First-principles data

- surface reaction SiHOC(CH₃)(CHC(CH₃)(O))(ads) → acac(ads) + SiH(ads) on MnP-type RhSi(011) with Si termination (lattice parameters b < a < c), acac: acetylacetonate: r²SCAN+rVV10//rev-vdW-DF2 (remark: the same calculation in rev-vdW-DF2 missed its lab check) activation barrier from the adsorbed reactant 1.61 eV
- bond scission of adsorbed CH₂C(OH)CHCO that gives CH₂C(O)CHCO* and H* on nickel (111): r²SCAN+rVV10//rev-vdW-DF2 (remark: the same calculation in rev-vdW-DF2 missed its lab check) activation barrier from the adsorbed reactant 0.63 eV, energy of the transition state relative to the gas-phase reactant -2.15 eV
- Rh(C₂H₄)₂(a) → Rh(C₂H₄)(a) + C₂H₄(a), RhAl(110), Al/Rh termination: RPBE//rev-vdW-DF2 activation barrier from the adsorbed reactant 1.03 eV
- cyclo[C(CH₂CH₃)(SiCl₃)CHCHCHCH](ads) → cyclo[C(CH₂CH₃)(SiCl₂)CHCHCHCH](ads) + Cl(ads) over Si-terminated NiSi₂ (111): optB88-vdW//rev-vdW-DF2 (remark: the same calculation in rev-vdW-DF2 missed its lab check) activation barrier from the adsorbed reactant 1.28 eV, energy of the transition state relative to the gas-phase reactant 0.22 eV
- MoH(CO)₃* → MoH(CO)₂* + CO* on Mo(110): rev-vdW-DF2 (remark: this method missed its lab check) activation barrier from the adsorbed reactant 0.19 eV
- CCHCHCCHO* → CCHCHC* + HCO* on Ir(111): RPBE//rev-vdW-DF2 activation barrier from the adsorbed reactant 0.67 eV
- H₂O* → OH* + H* on Al/Sc-terminated Al₃Sc(111): RPBE//rev-vdW-DF2 activation barrier from the adsorbed reactant 0.78 eV, energy of the transition state relative to the gas-phase reactant 0.36 eV
- CHCH(C)O* dissociation into CHCHO* and C* on Rh(211): optB88-vdW//rev-vdW-DF2 (remark: the same calculation in rev-vdW-DF2 missed its lab check) activation barrier from the adsorbed reactant 0.41 eV
- F atom transfer from adsorbed SiF₃I to the Si-terminated Mo₃Si(110) surface, leaving SiF₂I*: optB88-vdW//rev-vdW-DF2 (remark: the same calculation in rev-vdW-DF2 missed its lab check; DFT didn't follow the whole path) activation barrier from the adsorbed reactant 0.82 eV, energy of the transition state relative to the gas-phase reactant 0.27 eV
- COH* → OH* + C* on Ru/Si-terminated RuSi(110) (CsCl structure): optB88-vdW//rev-vdW-DF2 (remark: the same calculation in rev-vdW-DF2 missed its lab check; the surface itself rearranges) activation barrier from the adsorbed reactant 0.91 eV
- cleavage of hydrogen from surface-bound CHNH, with HCN and H both staying adsorbed, on tetragonal WSi₂(112) terminated by silicon: optB88-vdW//rev-vdW-DF2 (remark: the same calculation in rev-vdW-DF2 missed its lab check) activation barrier from the adsorbed reactant 1.01 eV
- the reaction SiH3N(CH3)2* → N(CH3)2* + SiH3* on Si-terminated ZrSi2(021) (axes c < a < b): r²SCAN+rVV10//rev-vdW-DF2 (remark: the same calculation in rev-vdW-DF2 missed its lab check; the path may rise further; only an estimate, as no saddle converged) activation barrier from the adsorbed reactant 0.23 eV, energy of the transition state relative to the gas-phase reactant -0.99 eV
- Co(CO)₂(NO)* → Co(CO)(NO)* + CO* on Co(0001): optB88-vdW//rev-vdW-DF2 (remark: the same calculation in rev-vdW-DF2 missed its lab check) activation barrier from the adsorbed reactant 0.38 eV
- the reaction HI* → H* + I* on Sc/Si-terminated ScSi(010) (axes c < a < b): rev-vdW-DF2 (remark: this method missed its lab check; the saddle is mainly another motion than the bond's breaking) activation barrier from the adsorbed reactant 0.11 eV, energy of the transition state relative to the gas-phase reactant -0.59 eV
- CH₃NC* → CH₂NC* + H* on Co/Si-terminated CoSi(100): RPBE//rev-vdW-DF2 activation barrier from the adsorbed reactant 1.44 eV
- the reaction AlHF* → AlF* + H* on Al/Co-terminated CoAl(110): optB88-vdW//rev-vdW-DF2 (remark: the same calculation in rev-vdW-DF2 missed its lab check) activation barrier from the adsorbed reactant 0.02 eV